Calculated properties

PBEsol gives Cs2SiS3 [C2/m] a shear modulus (Hill average) of 7.08 GPa, a Young's modulus (Hill average) of 18.54 GPa, a Poisson's ratio (Hill average) of 0.310, a longitudinal speed of sound in a polycrystal of 2.776 km/s and a transverse speed of sound in a polycrystal of 1.457 km/s. EV93 predicts that monoclinic gadolinium titanate (Gd$_{2}$Ti$_{2}$O$_{7}$) [C2/m] has a magnetic moment of 1.27 μB per atom. r²SCAN predicts that GaAl2B2Sb5 [R3m] (R3m order with 40% unlike pairs) has a volume of 24.8 Å³ per atom. HSE03 gives tetragonal TiZnPb$_{2}$ intermetallic [P4/mmm] a lowest optical phonon at the zone centre (negative if imaginary) of -33.94 cm⁻¹. r²SCAN predicts that orthorhombic MgAg$_{2}$TeSe$_{4}$ [Cmmm] has a volume of 22.5 Å³ per atom. r2SCAN+SOC predicts that rhombohedral RbVS$_{2}$ (rubidium vanadium sulfide) [R-3m] has a magnetic moment of 0.50 μB per atom. HSE06 gives Ta5VCr2 [I4/mmm] (+4.5% biaxial strain in the (110) plane, other dimensions held) (remark: doubtful: the average over energy may be far from the value at the Fermi level itself, and can even change the other way) a density of states within about 0.2 eV of the Fermi level of 0.908 states/eV per atom. PBEsol gives WBaPO6 [P312, #149] an elastic constant C33 of 127.6 GPa, an elastic constant C44 of 35.26 GPa, a Poisson's ratio (Hill average) of 0.322, a longitudinal speed of sound in a polycrystal of 5.413 km/s, a transverse speed of sound in a polycrystal of 2.774 km/s and an elastic Debye temperature of 387.2 K.